Zn substituted at the Mo position in non-crystalline MoN, average over sites by RPBE on r2SCAN geometries (remark: not checked against measurements; a learned potential made the glass; other atoms move most in some hops; only 2 sites gave a value; sites were chosen for an easy hop of the host's atom) -> barrier to hop into a neighbouring Mo vacancy 0.44 eV
Mg substituted at the Mo position in non-crystalline MoN, average over sites by RPBE on r2SCAN geometries (remark: not checked against measurements; a learned potential made the glass; other atoms move most in some hops; sites were chosen for an easy hop of the host's atom) -> barrier to hop into a neighbouring Mo vacancy 0.40 eV
P on Mo's site in amorphous MoN, mean over sites by RPBE on r2SCAN geometries (remark: not checked against measurements; a learned potential made the glass; some hops don't start from their lowest state; some hops end in hardly any well; sites were chosen for an easy hop of the host's atom) -> barrier to hop into a neighbouring Mo vacancy 1.04 eV
Li substituted at the Mo position in non-crystalline MoN, average over sites by RPBE on r2SCAN geometries (remark: not checked against measurements; a learned potential made the glass; other atoms move most in some hops; only 2 sites gave a value; sites were chosen for an easy hop of the host's atom) -> barrier to hop into a neighbouring Mo vacancy 0.46 eV